{"formula": "MgBe3Te4", "sg": "Pmn21", "case": "carriers: holes", "xc": "full matrix elements in PBEsol, on HSE06's bands", "hole mobility μh (full matrix elements) [cm² V⁻¹ s⁻¹]": 260}
{"formula": "ZnBe3Se4", "sg": "P-43m", "case": "carriers: holes", "xc": "full matrix elements in PBEsol, on HSE06's bands", "hole mobility μh (full matrix elements) [cm² V⁻¹ s⁻¹]": 120}